Calculated properties

orthorhombic Cu2Rb2SSe (space group Amm2)
functional: LDA+U
calculated band gap: 1.83 eV

hexagonal Ga3Pd2Sc3Si (space group P-62m)
functional: HSE
calculated band gap: 0.00 eV

tetragonal CuI4In (space group I-4)
functional: HSE
calculated band gap: 2.43 eV

rhombohedral MgS4SeZn4 (space group R3m)
functional: GGA-PBEsol
calculated band gap: 1.60 eV

tetragonal ordered Cd0.75Zn0.25Te (space group I-42m)
functional: DD-RSH-CAM
calculated band gap: 1.83 eV

tetragonal CaCu2S4Si (space group I-42m), +1.6% strain along [100], no Poisson relaxation
functional: GW (G₀W₀@r2SCAN)
calculated band gap: 2.63 eV

ZnTe (space group F-43m)
functional: HSE
calculated band gap: 2.15 eV
observed: band gap 2.26 eV (cubic, 300 K)

cubic OTaTi3 (space group Pm-3m)
functional: LDA (VWN)+SOC
calculated band gap: 0.00 eV

orthorhombic H2I4KRb (space group I222)
functional: HSE
calculated band gap: 4.69 eV

monoclinic Cu2S3SeSiZn (space group Cm)
functional: r2SCAN50
calculated band gap: 5.02 eV

orthorhombic I4Na2Pb (space group Cmmm)
functional: DD-RSH-CAM
calculated band gap: 4.42 eV

rhombohedral CGe2Sn (space group R3m), under 2 GPa pressure
functional: r2SCAN+SOC
calculated band gap: 0.00 eV